DFT results

Q: What does rev-vdW-DF2 give for trigonal AgAuCuSn(11-20) surface [P3m1, no. 156] (6.3 Å film) (remark: doubtful: it includes the strain energy of another functional's geometry)?
A: The surface formation energy is 0.8 J/m².